First-principles data

| Formula | Space group | Case | Method | Remark | Result |
|---|---|---|---|---|---|
| amorphous-phase Hf2Si2O5N2 | - | reaction Si-O + H2O → Si-OH + H-O of one molecule with one Si-O bond, for cleavage of one typical 1.59 Å bond between the Si under attack (bound to 4 O) and the departing O (bound to 1 Si and 1 Hf, bond angle 129°) | PBE0-D3(BJ) on r²SCAN+rVV10 geometries | the same calculation in r2SCAN+rVV10 missed its lab check on reaction energies; a learned potential made the glass; other bonds change too; the search is unsure in glasses with a metal; the attacked bond doesn't fully break | ΔE_rxn (vs. free molecule + empty glass, negative = favourable) 0.18 eV |
| niobium monosulfide | #187 | - | DFT-r2SCAN | not checked against measurements | squared Drude plasma frequency (ħω_p)² along a 30.2 eV²; ħ²ω_p² (Drude, E ∥ c) 50.8 eV² |
| Si(100)-(2×1), with one OH and one H on each dimer, and every OH on the same side of the row | - | reaction O-H* + O-SiH2Cl* → (O)2SiH2* + HCl (later ligand exchange; following O-H* + SiH2Cl2 → O-SiH2Cl* + HCl; the grafted Si is bonded to one O of the surface), 1.18 nm² cell | transition-state theory on RPBE//r²SCAN+rVV10 | r2SCAN+rVV10 missed its lab check on barriers | log10 of k in 1/s for the activated step at a temperature of 100 °C -6.3; log10 of k in 1/s for the activated step at a temperature of 200 °C -2.6; log10 of k in 1/s for the activated step at a temperature of 300 °C -0.2; log10 of k in 1/s for the activated step at a temperature of 400 °C 1.5 |
| clean RuAl(110) | - | C atom (in C8H12Pt; bonded to 3 C) of reacted Pt(MeCp)Me3 (split into C8H12Pt (on Al and Ru), CH3 (on Al and Ru) and H (on Ru)), 1.00 nm⁻² coverage | r²SCAN+rVV10 | other products may be lower | C-C bond length (min) 1.37 angstrom; maximum C–C bond length 1.48 angstrom; height h above the top non-H atom of the adsorbate-free slab 2.8 angstrom |